A Be dopant on a Si site (Be_Si) in 4H-silicon carbide (4H polytype, charge 0, spin 1, on the hexagonal site of Si, about Cs symmetry, nucleus: C with 4 Si at 1.88 to 1.90 Å, 3.01 Å from the atom with the most spin, mean of 2 alike) was studied in PBEsol on HSE06 geometries, where its isotropic ¹³C hyperfine coupling a equals 3.34 MHz, its axial ¹³C hyperfine coupling b (A∥ = a + 2b) equals 2.26 MHz and its net spin on the atom (in its Voronoi cell) equals 0.048 electrons.
Within r2SCAN molecular dynamics, the recoil ejection of H from the surface of (100) face of silicon, 2×1 reconstructed and covered with one hydrogen per dimer atom, after gaining 2.5 HF units per square nanometer (kick along the outward normal to the H atom, which has 1 H-Si bond to the surface and lies 0.31 Å below the highest atom, 1.18 nm² cell at 0 K, one trajectory after a recoil of 3.707 eV) is found to have a gain in potential energy (at 2.14 fs) of 1.13 eV, a gain in potential energy (at 4.96 fs) of 2.52 eV, a gain in potential energy (at 9.24 fs) of 3.14 eV and a gain in potential energy (at 15.34 fs) of 3.39 eV.
InGaZnO4 (R3m) with [Pb_Zn] = 7.7×10²⁰ cm⁻³ (6.25% of all Zn sites) (crystal with Ga and Zn in separate layers, periodic array of neutral dopants, at the undoped r2SCAN lattice, site symmetry m, no spin-orbit coupling) was studied in DFT (r2SCAN) (remark: not checked against measurements), where its calculated mean energy of the impurity band in the gap (above the valence band edge) equals 1.22 eV, its calculated bottom of the impurity band in the gap (above the valence band edge) equals 1.01 eV, its calculated top of the impurity band in the gap (above the valence band edge) equals 1.26 eV, its filling of the impurity band in the gap equals 100 %, its share on Pb of the impurity band in the gap equals 27 % and its share on Pb's neighbors of the impurity band in the gap equals 51 %.
Hf(NMe2)4 adsorbed on GaN(10-10), with one F on each top Ga and one H on each top N (coverage 1.01 per nm², reacted: HfC8H25N4 (with H from the surface, on F)) was studied in r2SCAN+rVV10 (remark: not checked against measurements; other products may be lower), where its reactive adsorption energy from the gas (negative if exothermic) equals -2.41 eV.
The N-Mg pair (N_O–Mg_Hf) in ordered Hf0.5Zr0.5O2 in No. 7 (polar orthorhombic phase, Hf and Zr in alternate (001) planes, charge -1, at a 3-fold site of O, C1 symmetry, atom: the defect's N, with 1 O, 1 Hf, 2 Zr and 1 Mg as neighbours) was studied in DFT (r2SCAN), where its single-atom (Einstein) wavenumber (stiffest axis, with all other atoms held) equals 680 cm-1, its single-atom (Einstein) wavenumber (middle axis, with all other atoms held) equals 586 cm-1 and its single-atom (Einstein) wavenumber (softest axis, with all other atoms held) equals 358 cm-1.
A Cr dopant on a Ti site (Cr_Ti) in rutile titanium dioxide (charge +1, spin 1/2, about C1 symmetry, nucleus: Ti with 6 O at 1.92 to 2.00 Å, 2.96 Å from the atom with the most spin) was studied in hybrid DFT (HSE06), where its net spin on the atom (in its Voronoi cell) equals 0.006 electrons, its net s spin on the atom (in its PAW sphere) equals 0.002 electrons, its net p spin on the atom (in its PAW sphere) equals 0.002 electrons and its net d spin on the atom (in its PAW sphere) equals 0.004 electrons.
The etch step (*Ge)GeH2Cl + HF(g) → *GeH + GeH2ClF(g) (HF breaking the last Ge-Ge back bond) on Ge(111):H (1 H per top Ge) (1.25 nm² cell) was studied in HSE06-D3(BJ)//r2SCAN+rVV10 (remark: not checked against measurements), where its adsorption energy before reaction (negative if bound) equals -0.28 eV, its reaction energy (from the separated reactants to the separated products) equals 0.36 eV, its reaction energy (from the separated reactants to the adsorbed products, before desorption) equals 0.08 eV and its desorption energy of the gaseous product equals 0.27 eV.
Within transition-state theory on r2SCAN on r2SCAN+rVV10 geometries, one He atom in amorphous-phase GeSe (remark: not checked against measurements; a learned potential made the glass; uncertain by an order of magnitude or more; a real film may be far more permeable) is found to have a log10 of the permeability in mol/(m s Pa) (dilute gas, 25 °C, median over 5 cells) of -25.4, a log10 of the permeability in mol/(m s Pa) (dilute gas, 200 °C, median over 5 cells) of -20.9 and a log10 of the permeability in mol/(m s Pa) (dilute gas, 400 °C, median over 5 cells) of -18.7.
Within PBE0-D3(BJ)//ωB97X-D3(BJ), gaseous Ir(C2H5)Cl3I (remark: strong spin-orbit coupling is left out) is found to have an energy of the triplet relative to the singlet of 11.5 kJ/mol.
Within optB88-vdW//rev-vdW-DF2, the reaction Hf(N(CH3)2)Cp(NH)* → HfCp(NH)* + N(CH3)2* on Hf/N-terminated HfN(100) (remark: the same calculation in rev-vdW-DF2 missed its lab check) is found to have an activation barrier from the adsorbed reactant of 1.32 eV.
aqueous-phase scission of the silicon–germanium bond in SiF3-Ge(SiH3)3 (a molecular model for SiGe) by the OH⁻ ion (3 further explicit waters, etchant at 1 mol/L, an alternative to the lowest path found, associative path) was studied in PBE0-D3(BJ)/SMD//B3LYP-D4 (remark: this method missed its lab check; rough, as a constrained structure stands in for a saddle; ωB97M-V's barriers for Ge and SiGe are far above those from measured etch rates), where its Gibbs energy barrier at 25 °C (largest rise from the reactants or any minimum reached first) equals 45.6 kJ/mol.
an isolated slab with 6 metal-atom layers built from bulk ferroelectric Pca21 ZrO2 in the (100) orientation (polar axis c, 1×2 cell, bare, doped with 2 Sc for Zr and 1 O vacancy per 51 Å² cell, dopants in the second cation layer) was studied in PBEsol on r2SCAN+rVV10 geometries (remark: the same calculation in r2SCAN+rVV10 missed its lab check; includes a move of the O vacancy to the surface; includes a rearrangement of a face with the dopants in the middle), where its segregation energy from the film's middle (negative if favorable) equals -0.194 eV per Sc.
in-plane migration of the N interstitial along the Σ3 (111)[1-10] symmetric tilt boundary of CsCl-structure IrAl was studied in RPBE (remark: not checked against measurements), where its migration barrier in the easiest direction minus the bulk's, plus the segregation energy equals -1.76 eV.
Within hybrid DFT (HSE06), the N-Mg pair (N_O–Mg_Al) in rhombohedral LAO (in its lowest form at each charge) (remark: rough, as the host's stress is far from linear; not checked against measurements) is found to have a lowest principal value of the elastic dipole (positive if it expands the crystal) (charge +2, Fermi level at the valence band top) of 13.6 eV, a middle principal value of the elastic dipole (positive if it expands the crystal) (charge +2, Fermi level at the valence band top) of 17.9 eV and a highest principal value of the elastic dipole (positive if it expands the crystal) (charge +2, Fermi level at the valence band top) of 35.8 eV.
Within optB88-vdW//rev-vdW-DF2, CH3-precovered Ir(111) (7.8 CH3 per nm²) with adsorbed IrCl3 (1.03 nm² cell) (remark: the same calculation in rev-vdW-DF2 missed its lab check on clean surfaces) is found to have an adsorption energy (negative if bound) of -1.94 eV.
The Ti-N pair (Ti_Hf–N_O) in monoclinic hafnia (charge +2, spin 1/2, on the O site with 3 Hf at a mean 2.08 Å, about C1 symmetry, nucleus: N with 1 O at 1.37 Å, 1 Ti at 2.01 Å and 1 Hf at 2.34 Å, part of the defect and with the most spin) was studied in PBEsol on HSE06 geometries, where its isotropic ¹⁴N hyperfine coupling a equals 21.2 MHz, its axial ¹⁴N hyperfine coupling b (A∥ = a + 2b) equals 35.9 MHz, its quadrupole coupling eQVzz/h of ¹⁴N equals -5.42 MHz and its net spin on the atom (in its Voronoi cell) equals 0.705 electrons.